First-principles data

- PtCo3 (Imm2, orthorhombic): DFT-HSE06 (remark: doubtful: it includes the strain energy of another functional's geometry) E_f -0.16 eV per atom
- Sn2PtSe5S (Cm, monoclinic): rev-vdW-DF2 E_f -0.38 eV per atom
- CrCu5 (Cmmm, orthorhombic): DFT-r2SCAN (remark: doubtful: it includes the strain energy of another functional's geometry) E_f 0.11 eV per atom
- Ti4C2AsSe (P-6m2, hexagonal): DFT-PBEsol E_f -1.08 eV per atom